Simulation summary

Crystal  System  Functional  Nearest surface Ru distance from adsorbate O [Å]  C–C bond distance in the adsorbate [Å]  Internal C-O bond length of the adsorbate [Å]
CH3CH(CH3)OH adsorbed on Ru(0001) precovered with 5.9 Cl per nm²  1.02 nm² cell  rev-vdW-DF2  2.19  1.52  1.47